{"formula": "LiGaSn₂O₆", "sg": "No. 146", "xc": "SevenNet-0 (machine-learned potential)", "lowest optical phonon frequency at Γ (imaginary shown as negative) [cm⁻¹]": 132.5}
{"formula": "RuCoPtSi₆", "sg": "No. 156", "xc": "PET-OMat-S (machine-learned potential)", "lowest optical phonon frequency at Γ (imaginary shown as negative) [cm⁻¹]": 62.26}
{"formula": "SiSSe", "sg": "P3m1", "xc": "PBE+D3(BJ)", "lowest optical phonon frequency at Γ (imaginary shown as negative) [cm⁻¹]": 178.0, "average high-frequency dielectric constant": 8.597, "directionally averaged long-wavelength refractive index": 2.932}
{"formula": "AuInSn", "sg": "No. 38", "xc": "PET-OMAD-S (machine-learned potential)", "lowest optical phonon frequency at Γ (imaginary shown as negative) [cm⁻¹]": 26.78}
{"formula": "cubic potassium antimonide", "case": "pressure: 1 GPa", "xc": "DFT (r2SCAN)", "lowest optical phonon frequency at Γ (imaginary shown as negative) [cm⁻¹]": 71.92}
{"formula": "TiO₂ (titanium dioxide)", "sg": "No. 154", "experiment": "TiO2 (phase not stated): refractive index 2.6 (at 1060 nm, 298 K), size of the birefringence 0.287 (single crystal); TiO2 (rutile, P42/mnm): electronic permittivity 7.3 (square of refractive index)", "xc": "DFT-PBEsol", "lowest optical phonon frequency at Γ (imaginary shown as negative) [cm⁻¹]": 18.31, "average high-frequency dielectric constant": 3.664, "directionally averaged long-wavelength refractive index": 1.914, "optical anisotropy Δn (n_e − n_o)": 0.036}
{"formula": "Sr₂Ca₂As₂O", "sg": "No. 44", "case": "keeping the Sr₂Ca₂Sb₂O lattice", "xc": "DFT-PBEsol", "lowest optical phonon frequency at Γ (imaginary shown as negative) [cm⁻¹]": 52.62}
{"formula": "TaTe₂ (tantalum ditelluride)", "case": "2D form", "xc": "optB86b-vdW", "lowest optical phonon frequency at Γ (imaginary shown as negative) [cm⁻¹]": 106.5}
{"formula": "NiSi2", "sg": "Fm-3m", "xc": "DFT-PBE", "lowest optical phonon frequency at Γ (imaginary shown as negative) [cm⁻¹]": 295.6}
{"formula": "GaBSb₂", "sg": "No. 12", "xc": "DFT (LDA)", "lowest optical phonon frequency at Γ (imaginary shown as negative) [cm⁻¹]": 69.26}
{"formula": "SnPtS₄", "sg": "No. 12", "case": "(001)-plane biaxial strain: +1.5%", "xc": "PBE+D3(BJ)", "lowest optical phonon frequency at Γ (imaginary shown as negative) [cm⁻¹]": 94.70}
{"formula": "RbSn2AsBr2", "sg": "P-6m2", "xc": "DFT-PBE", "lowest optical phonon frequency at Γ (imaginary shown as negative) [cm⁻¹]": 36.93}